At the rev-vdW-DF2//r2SCAN+rVV10 level, the reaction [C6H5FN]* + HfCl4 → Cl* + [C6H5FN]HfCl3 at a full inhibitor layer of FC6H4NH2 (bound by FC6H4NH2 + OH* → C6H5NF* + H2O; 3.3 per nm²), less one molecule per cell, on amorphous HfO₂ with 6.7 OH per 100 Å² of surface (1.19 nm² of surface per supercell) (remark: not checked against measurements; from a constrained structure, not a true saddle; one patch of a glass that a learned potential made) shows a TS energy relative to separated reactants of -1.00 eV and an activation barrier relative to the adsorbed state of 1.34 eV.